## RuPtNi2Si4 in Pm
DFT (PBEsol) results
E_f: -0.64 eV atom⁻¹

## Ta1 Te4 W1, two-dimensional structure, -2% biaxial strain in its plane
LDA+SOC results
work function: 4.97 eV